DFT results

compound & symmetry & system & method & remark & surface energy [J/m²] & measured \\
\hline
orthorhombic tridymite (SiO$_2$) & C222$_1$, orthorhombic & (110) facet, 4.4 Å thick film & r2SCAN & - & 0.65 & SiO2 (amorphous): mean surface energy 0.26 J/m² (296 K, total surface energy (enthalpy), heat of solution) \\
Ge1 Si1 Ti1 (001) surface & P2/c, monoclinic & 9.0 Å thick film & r2SCAN & - & 1.69 & - \\
cubic AlP (110) surface & - & 7.8 Å thick film & r2SCAN & doubtful: it includes the strain energy of another functional's geometry & 1.03 & - \\
Ni2GeSi & P21/m & (001) surface, 5.8 Å film & r2SCAN & doubtful: it includes the strain energy of another functional's geometry & 1.47 & - \\
Ni1 Si2 (111) surface & Fm$\bar{3}$m, cubic & 15.6 Å thick film & PBE & doubtful: it includes the strain energy of another functional's geometry & 0.99 & - \\
Al1 B1 N1 P1 (010) surface & Cm, monoclinic & 6.1 Å thick film & PET-MAD-S 1.6 (machine-learned potential) & - & 0.87 & - \\
Ga2AlAs3 & Imm2 & (010) surface, 12.2 Å film & BLYP+D3(BJ) & doubtful: it includes the strain energy of another functional's geometry & 0.94 & - \\
rock salt InP (001) surface & Fm$\bar{3}$m, cubic & 8.3 Å thick film & PBEsol & doubtful: it includes the strain energy of another functional's geometry & 0.54 & InP (F-43m): surface energy 0.86 J/m² ((110) face, fracture surface energy) \\
Ag & Fm-3m & (110) surface, 5.7 Å film & PET-OMat-S (machine-learned potential) & - & 0.85 & Ag (Fm-3m): mean surface energy 1.14 J/m² (crystal-vapour) \\
N6 Ti5 Zr1 (100) surface & C2/m, monoclinic & 6.5 Å thick film & PBE & - & 1.45 & - \\
Cd5 S1 Te4 (11$\bar{2}$0) surface & R3m, rhombohedral & 6.9 Å thick film & r2SCAN & doubtful: it includes the strain energy of another functional's geometry & 0.28 & - \\
VCoSi & Pnma & (010) surface, 3.6 Å film & PET-OMat-S (machine-learned potential) & - & 2.46 & - \\
L12 Cu3Au & Pm-3m & (111) surface, 8.6 Å film & r2SCAN & - & 1.26 & - \\
Ir1 Te2 (10$\bar{1}$0) surface & P$\bar{3}$m1, trigonal & 10.2 Å thick film & SevenNet-0 (machine-learned potential) & - & 0.37 & - \\
Cu3 Se2 (100) surface & P$\bar{4}$2$_1$m, tetragonal & 6.4 Å thick film & SevenNet-0 (machine-learned potential) & - & 0.79 & - \\
Ge1 Ni4 Si1 (100) surface & Pmn2$_1$, orthorhombic & 5.6 Å thick film & LDA & doubtful: it includes the strain energy of another functional's geometry & 2.31 & - \\
In3 P1 Sb2 (010) surface & Imm2, orthorhombic & 20.1 Å thick film & PET-MAD-S 1.6+D3(BJ) (machine-learned potential) & - & 0.57 & - \\
W3Mo2Si10 & Fmmm & (010) surface, 7.9 Å film & AM05 & doubtful: it includes the strain energy of another functional's geometry & 2.67 & - \\
Mo1 Ta1 (010) surface & Cmmm, orthorhombic & 11.6 Å thick film & EAM (force field) & - & 2.15 & - \\
ilmenite-type ZnSnO$_3$ (0001) surface & R$\bar{3}$, rhombohedral & 9.5 Å thick film & PBE & - & 0.35 & - \\
Al1 Ni1 Ru1 Ti1 (110) surface & P4mm, tetragonal & 8.6 Å thick film & PBEsol & - & 2.11 & - \\
TiRu2Cu & P4/mmm & (110) surface, 6.5 Å film & PBEsol & - & 2.29 & - \\
As2 Cs1 Zr2 (100) surface & I4/mmm, tetragonal & 6.8 Å thick film & PET-OMAD-S (machine-learned potential) & - & 1.00 & - \\
Cd2 Cl1 P1 (11$\bar{2}$0) surface & P3m1, trigonal & 4.3 Å thick film & SCAN & doubtful: it includes the strain energy of another functional's geometry & 0.21 & - \\